PbSi4C5 [R3m, No. 160]
functional: LAK
calculated largest spacing between adjacent energy levels near the Fermi level: 0.611 eV
calculated energy of the lowest unoccupied state relative to the highest occupied state: 0.611 eV

ordered GaSe0.875S0.125 [P1, No. 1]
functional: HSE06@PBE
calculated largest spacing between adjacent energy levels near the Fermi level: 1.594 eV
calculated energy of the lowest unoccupied state relative to the highest occupied state: 1.594 eV

LiAg2Br3 [P2/m]
functional: DFT (PBE)
calculated largest spacing between adjacent energy levels near the Fermi level: 0.891 eV
calculated energy of the lowest unoccupied state relative to the highest occupied state: 0.891 eV

HfSnSe4 [P-3m1, No. 164]
functional: HSE06@PBE
calculated largest spacing between adjacent energy levels near the Fermi level: 0.958 eV
calculated energy of the lowest unoccupied state relative to the highest occupied state: 0.958 eV